First-principles data

DD-PBE0 on HSE06 geometries run on monoclinic HfO2 [P21/c], interstitial H next to interstitial H, charge -1, spin 1/2, about Ci symmetry, nucleus: Hf with 7 O at 2.04 to 2.25 Å, 4.39 Å from the atom with the most spin, mean of 2 alike (remark: this charge is never the stable one) finished: ∫(ρ↑ − ρ↓) dV over the atom's Voronoi cell = 0.008 electrons
CCSD(T)//ωB97X-D3(BJ) run on the gas-phase dissociative ionization e⁻ + Mo(O)Et → MoEt + O⁺ + 2 e⁻ (remark: not checked against measurements; a large triples correction) finished: 0 K thermochemical threshold energy = 19.72 eV
ωB97X-D3(BJ) run on gaseous Y(OMe)⁺, doublet, cation of: methoxoyttrium finished: R_Y–O = 1.886 Å
HSE06-D3(BJ)//r2SCAN+rVV10 with a CCSD(T) cluster correction run on dimer-reconstructed Si(100)-(2×1) surface with each dimer atom capped by one Br, etch step (*Si)2(*SiBr)SiBr + H(g) → Si-H-Si, with the radical bridging the two atoms whose bond has parted (H• breaking the Si-Si back bond), 1.18 nm² surface cell (remark: this method missed its lab check on barriers; semilocal DFT tends to lower or remove radicals' barriers; the saddle covers only a later part of the step; the saddle covers only part of the step) finished: reverse activation barrier, E_a,rev = 0.29 eV